r²SCAN+rVV10 run on PtRhTe3 (R-3m, rhombohedral) finished: magnetic moment = 0.00 Bohr magnetons per atom
r2SCAN run on Mn2FeSn3 (Cmmm, orthorhombic) finished: largest site-resolved magnetic moment = 3.33 Bohr magnetons, magnetization = 0.00 T, Fermi-level spin polarization magnitude = 0.00 %, ferromagnetic stabilization energy relative to the lowest competing magnetic order = -7 meV per magnetic atom
r²SCANh run on Mg2Sn3O8 (P63mc, hexagonal) finished: computed Eg (direct) = 3.86 eV, computed band gap in the presence of spin-orbit coupling = 3.85 eV, mass density = 5.67 g/cm³, E_hull (compound itself excluded from the hull) = 71 meV per atom
r²SCAN+rVV10 run on (332) Hf4AlSi surface (I422, tetragonal) finished: E_vac − EF = 4.20 eV
r2SCAN run on SrCu3Si2 (P6/mmm), (11-21) surface finished: E_vac − EF = 2.71 eV
r2SCAN run on RbCu5S3 (Pmma, orthorhombic) finished: bulk elastic modulus = 42 GPa
r2SCAN run on (105) SmFe2Ge2 surface (I4/mmm, tetragonal) finished: E_vac − EF = 3.71 eV
r²SCAN+rVV10 run on Mg2CdS3 (Fdd2, orthorhombic) finished: computed band gap Eg = 3.06 eV
r2SCAN run on Cu2BeSiS4 (I-42m, tetragonal) finished: r2SCAN-calculated ε_inf = 6.58
BSE on r²SCAN run on xenotime-type scandium orthophosphate finished: X-ray linear dichroism (XLD) at the oxygen K edge = 1.25 Mb, E_CBM − E_peak for the first O K-edge XANES peak (BSE) = 1.1 eV
r2SCAN run on (123) Co5Al6 surface (Immm, orthorhombic) finished: E_vac − EF = 4.76 eV
the Boltzmann equation for a metal (on r²SCAN's electron-phonon coupling, with PBEsol's spin-orbit correction) run on AuSb3 (R-3m, rhombohedral) finished: electron λ_mfp (300 K, r2SCAN, any SOC correction applied) = 4.8 nm, ρph(300 K) from r2SCAN with any SOC correction = 20.72 μΩ-cm, ρ(300 K) for 8 nm × 8 nm wire (r2SCAN, SOC-corrected where applicable) = 32.1 μΩ-cm, electron transport relaxation time τtr at 300 K (Drude model, r2SCAN, incl. any SOC correction) = 3.3 fs, resistivity anisotropy ρ_max/ρ_min (r2SCAN, with any spin-orbit correction) = 1.17, ρph(300 K) along the best-conducting direction (r2SCAN, SOC-corrected where applicable) = 18.76 μΩ-cm
r2SCAN run on Sc5Zn2Sb (I4/mcm, tetragonal) finished: shear modulus = 47 GPa, Young's modulus E = 117 GPa
r²SCAN+U run on NiTi2O5 (C2/c, monoclinic) finished: magnetic moment = 0.00 Bohr magnetons per atom
Meep, on r²SCAN+rVV10 with the gap of HSE06 run on LiCa2CuN2 (P42/mnm, tetragonal) finished: extinction ratio of the wire-grid polariser at a wavelength of 193 nm = 20.0 dB, 193 nm transmittance as a wire-grid polarizer = 27 %
HSE06 run on Y2Ge2O7 (P21/c) finished: computed band gap Eg = 5.74 eV
AMSET without the carriers' screening of phonons (r²SCAN's bands fitted to HSE06's, with spin-orbit coupling) run on bismuth disulfide (C2/m, monoclinic) finished: fraction of hole scattering due to polar phonons in the pure crystal at 600 K = 97 %, best-to-worst-axis S²σ ratio at 600 K from AMSET, at the hole concentration that maximises the best-axis S²σ = 5.6, doping-optimised p-type AMSET power factor along the most favourable axis at 600 K = 27.2 μW/(cm K²), σ (p = 10¹⁹ cm⁻³, 600 K, AMSET) = 28 S/cm, μp from AMSET at 600 K and 10¹⁹ holes/cm³ = 17 cm²/Vs
r2SCAN run on SrV4O10 (P-1, triclinic) finished: ΔEf = -2.76 eV/atom
r2SCAN run on YAlGeO5 (Pbam, orthorhombic) finished: mass density = 5.27 g/cm³, E_hull (compound itself excluded from the hull) = -19 meV per atom, cohesive energy per atom = 6.24 eV/atom
r2SCAN run on LaBO3 (Pnma) finished: ΔEf = -3.35 eV/atom
r2SCAN run on LaCoGe2 (Cmcm) finished: magnetic moment = 0.00 Bohr magnetons per atom
r2SCAN run on Ho3CrO6 (R-3, rhombohedral) finished: ΔEf = -3.57 eV/atom
HSE06 run on Y2TeO6 (P212121, orthorhombic) finished: computed band gap Eg = 5.26 eV
r2SCAN run on (210) Hf5Te4 surface (I4/m, tetragonal) finished: surface energy γ = 0.69 J/m²
r²SCAN+rVV10 run on K2ZnSi2O6 (C2221, orthorhombic) finished: magnetic moment = 0.00 Bohr magnetons per atom
HSE06 run on BaSrMgWO6 (F-43m, cubic) finished: computed Eg (direct) = 4.40 eV, computed band gap in the presence of spin-orbit coupling = 4.32 eV
LDA run on (021) MoCr3 surface (Cmcm, orthorhombic), no spin finished: surface energy γ = 3.77 J/m²
HSE06 run on AgCdO2 (P-1, triclinic) finished: cell volume per atom = 14.5 Å³/atom
r²SCAN, of the electrons alone, at long wavelengths run on CaHf15O31 (P1, triclinic) finished: optical birefringence = 0.066, refractive index = 2.103
r²SCAN+rVV10 run on Ba2W3O10 (C2/m, monoclinic) finished: mass density = 8.17 g/cm³, E_hull (compound itself excluded from the hull) = 32 meV per atom, cohesive energy per atom = 6.59 eV/atom, DOS at the Fermi level = 0.05 per eV per atom
r2SCAN run on (011) Li5YS4 surface (Immm, orthorhombic) (remark: may be polar) finished: surface energy γ = 0.62 J/m²
r2SCAN run on (110) copper(I) tetracyanoborate surface (P-43m, cubic) finished: surface energy γ = 0.29 J/m²